Simulation summary

Ti3MoRu4 (P4/mmm); DFT-HSE06; density of states within about 0.2 eV of the Fermi energy 0.358 states/eV per atom
Lu2SbTe (R3m); optB88-vdW; calculated band gap 0.00 eV
PdTeO3 (P21/m), -0.5% biaxial strain in the (001) plane; DD-r²SCANH; calculated band gap 2.21 eV
GaAl2BSb4 (R3m); SCAN+rVV10; heat of formation 0.10 eV atom⁻¹